With r2SCAN meta-GGA, we obtain for MoFeSi (F-43m) a modulus of elasticity in shear of 124 GPa and a Young's modulus of 316 GPa.
With HSE06 hybrid DFT, we obtain for warwickite-type MgInBO4 a calculated direct band gap of 5.14 eV and a calculated band-gap energy (incl. SOC) of 5.06 eV.